## (113)-oriented IrVHf surface (Cmcm)
DFT-r2SCAN results
specific surface energy: 2.68 J/m2

## (-111)-oriented RuCd31Se32 surface (P1)
DFT-r2SCAN results
specific surface energy: 0.45 J/m2

## (100)-oriented CuNi4U surface (F-43m)
DFT-r2SCAN results
specific surface energy: 2.24 J/m2

## Pb (Fm-3m), (331) surface
DFT-r2SCAN results
specific surface energy: 0.33 J/m2
experimental value: Pb (fcc, Fm-3m): mean surface energy = 0.61 J/m² (value for 0 K)

## (101)-oriented oP10-CrB4 surface, non-spin-polarized
r2SCAN+rVV10 results
specific surface energy: 2.76 J/m2

## (001)-oriented Cu3Rh surface (I4/mmm)
DFT-r2SCAN results
specific surface energy: 1.99 J/m2

## (11-20)-oriented In2AgNa2 surface (R-3m)
DFT-r2SCAN results
specific surface energy: 0.34 J/m2

## (211)-oriented cubic perovskite NbBaO3 surface (Pm-3m)
r2SCAN+rVV10 results
specific surface energy: 1.75 J/m2

## (100)-oriented Al2S3 surface (Cc)
DFT-r2SCAN results
remark: may be polar
specific surface energy: 0.66 J/m2

## (11-20)-oriented Sn3NiZr5 surface (P63/mcm), non-spin-polarized
DFT-r2SCAN results
specific surface energy: 1.58 J/m2

## (102)-oriented AlSr3Ge2 surface (Pnma)
DFT-r2SCAN results
remark: perhaps lowered by a distortion
specific surface energy: 0.61 J/m2

## (10-1)-oriented MgP2 surface (C2/c)
DFT-r2SCAN results
specific surface energy: 0.70 J/m2

## Na2BaSnS4 (I-42m), (110) surface
DFT-r2SCAN results
specific surface energy: 0.41 J/m2

## (21-30)-oriented In3Zr5Si surface (P63/mcm)
r2SCAN+rVV10 results
specific surface energy: 1.83 J/m2

## (100)-oriented ordered Ba0.75Sr0.25TiO3 surface (I4mm)
DFT-r2SCAN results
specific surface energy: 1.25 J/m2

## (20-1)-oriented BiY3S6 surface (P21/m)
DFT-r2SCAN results
specific surface energy: 0.51 J/m2